## a-SiO$_{2}$ slab with 4.1 surface OH per nm², reaction [C4H7O2]* + HfCl4 → Cl* + [C4H7O2]HfCl3 at a full inhibitor layer of butanoic acid (bound by nPrCOOH + OH* → C4H7O2* + H2O; 3.4 per nm²), less one molecule per cell,, 1.45 nm² periodic slab, gas held at 10 Pa
transition-state theory on r2SCAN+rVV10 results
remark: not checked against measurements; a higher saddle may lie on the way; an unconfirmed saddle; one patch of a glass that a learned potential made; the slab has a lower form; with estimated vibrations
log10 A (s⁻¹), reaction from the adsorbed state, 250 °C: 13.1
log k (base 10, k in s⁻¹) for the surface reaction from the adsorbed state at 250 °C: -5.5

## bare Ru(0001), reaction [CHO2]* + Ru(EtCp)2 → EtCp* + [CHO2]Ru(EtCp)* (Ru(EtCp)2 = bis(ethylcyclopentadienyl)ruthenium) at a full inhibitor layer of HCOOH (bound by HCOOH → CHO2* + ½ H2; 7.6 per nm²), 1.57 nm² cell, gas at 10 Pa
transition-state theory on r2SCAN+rVV10 results
remark: not checked against measurements; from a constrained structure, not a true saddle; its electronic state is in doubt; with estimated vibrations
log10 A (s⁻¹), reaction from the adsorbed state, 250 °C: 12.8
log k (base 10, k in s⁻¹) for the surface reaction from the adsorbed state at 250 °C: -32.4

## bare W(110), reaction PhPO3H2 → C6H6O3P* + H* (by C-H scission; PhPO3H2 = phenylphosphonic acid), 1.13 nm² cell, gas at 10 Pa
transition-state theory on r2SCAN+rVV10 results
remark: this method missed its lab check on sticking probabilities; with estimated vibrations
log10 A (s⁻¹), reaction from the adsorbed state, 250 °C: 12.9
log k (base 10, k in s⁻¹) for the surface reaction from the adsorbed state at 250 °C: 4.6

## amorphous Si$_{3}$N$_{4}$ surface with 4.3 NH$_{2}$ nm⁻² and 4.3 NH nm⁻², reaction [C11H19O2]* + Ru(EtCp)2 → EtCp* + [C11H19O2]Ru(EtCp) (Ru(EtCp)2 = bis(ethylcyclopentadienyl)ruthenium) at a full inhibitor layer of 2,2,6,6-tetramethyl-3,5-heptanedione (enol) (bound by Hthd + NH2* → C11H19O2* + NH3; 1.7 per nm²), less one molecule per cell,, 1.16 nm² periodic slab, gas held at 10 Pa
transition-state theory on r2SCAN+rVV10 results
remark: not checked against measurements; crowded by its periodic images; from a constrained structure, not a true saddle; its edge-sharing tetrahedra may be unusually reactive; one patch of a glass that a learned potential made; the reference layer relaxed to a lower form; the slab has a lower form; with estimated vibrations
log10 A (s⁻¹), reaction from the adsorbed state, 250 °C: 12.9
log k (base 10, k in s⁻¹) for the surface reaction from the adsorbed state at 250 °C: -58.9